DFT results

the reaction Al(CH3)2Cl* → Al(CH3)Cl* + CH3* on Co(0001); optB88-vdW//rev-vdW-DF2 (remark: the same calculation in rev-vdW-DF2 missed its lab check; it probably has a faster way to split; only an estimate, as no saddle converged; a reactant or product has no intact minimum); apparent activation energy relative to the gas-phase reactant -0.21 eV
BH2OC(CH3)(CHC(CH3)(O))* → BH2* + acac* on Ir(211), acac: acetylacetonate; optB88-vdW//rev-vdW-DF2 (remark: the same calculation in rev-vdW-DF2 missed its lab check; the barrier may be far too high, as the path may not begin at the reactant's lowest pose; the saddle is mainly another motion than the bond's breaking; further bonds break past the saddle); apparent activation energy relative to the gas-phase reactant -1.71 eV
Cl atom transfer from adsorbed Si2Cl6 to the Si-terminated (112) surface of tetragonal MoSi2, leaving SiCl2SiCl3*; RPBE//rev-vdW-DF2 (remark: the saddle is mainly another motion than the bond's breaking); apparent activation energy relative to the gas-phase reactant 1.16 eV
reaction Cu(acac)2* → Cu(CH3C(O)CHC(CH2)O)(acac)* + H* on Al-terminated θ-CuAl2(001) precovered with 5.5 C2H5 per nm², 1.83 nm² cell, acac: acetylacetonate; rev-vdW-DF2 (remark: this method missed its lab check on clean surfaces' barriers; the surface itself rearranges; the layer rearranges into a higher form than its reference, and a lower one may exist); apparent activation energy relative to the gas-phase reactant 0.32 eV